DFT results

## Li2BeO2 (Pna21)
r²SCAN results
formation energy per atom: -2.32 eV per atom

## NaTa6Nb4S4 (P4/mmm)
r²SCAN results
formation energy per atom: -0.65 eV per atom

## monoclinic NiSi3 (P2_1/m)
r²SCAN+rVV10 results
formation energy per atom: -0.15 eV per atom

## monoclinic CaPuO4 (C2/m)
HSE results
formation energy per atom: -2.68 eV per atom

## monoclinic Mg5O4Te (C2)
HSEsol results
formation energy per atom: -2.04 eV per atom

## hexagonal ordered W0.5Mo0.5B2 (P-6m2), no spin
r²SCAN results
formation energy per atom: -0.36 eV per atom

## orthorhombic Li2Mg30Zn8O39 (Pmm2)
r²SCAN results
formation energy per atom: -2.61 eV per atom

## hexagonal Hf6In3C4 (P-6m2)
r²SCAN results
formation energy per atom: -0.85 eV per atom

## tetragonal NaAgZnGeO4 (I-4)
r²SCAN results
formation energy per atom: -1.52 eV per atom

## orthorhombic Sc2CuSi (Amm2)
r²SCAN+rVV10 results
formation energy per atom: -0.58 eV per atom

## orthorhombic CrSnF7 (C222_1)
r²SCAN results
formation energy per atom: -2.81 eV per atom

## monoclinic CaLaAl3O7 (P2_1)
HSE results
formation energy per atom: -3.28 eV per atom

## Ag2ZnSiO4 (Pc)
HSE results
formation energy per atom: -1.52 eV per atom

## orthorhombic Cr2GeO6 (Cmmm)
r²SCAN results
formation energy per atom: -2.05 eV per atom

## hexagonal W18C19 (P-6)
r²SCAN results
formation energy per atom: -0.02 eV per atom

## tetragonal HfGaSn (P4/nmm)
r²SCAN results
formation energy per atom: -0.13 eV per atom

## tetragonal Sr2BeSb2 (I-42d)
r²SCAN+rVV10 results
formation energy per atom: -0.90 eV per atom

## tetragonal CoZr2GeTe2 (P-4m2)
r²SCAN results
formation energy per atom: -0.64 eV per atom

## cubic Li5AlH2F6 (P4_332)
r²SCAN results
formation energy per atom: -2.60 eV per atom

## monoclinic In5SbAs2P2 (C2)
r²SCAN+rVV10 results
formation energy per atom: -0.31 eV per atom

## monoclinic Mg5ZnO6 (C2/m)
HSE results
formation energy per atom: -2.57 eV per atom

## hexagonal NaBC (P6_3/mmc)
r²SCAN results
formation energy per atom: -0.12 eV per atom

## tetragonal FeNiSi4 (I4_1/amd)
r²SCAN results
formation energy per atom: -0.29 eV per atom

## monoclinic Zn2SbBr2 (P2_1)
r²SCAN results
formation energy per atom: -0.64 eV per atom